According to r2SCAN+U+rVV10, RbNiCrCl6 [P312] has a nearest neighbours (Cr–Cl) of 2.36 Å, a nearest neighbours (Ni–Cl) of 2.41 Å and a nearest neighbours (Rb–Cl) of 3.23 Å.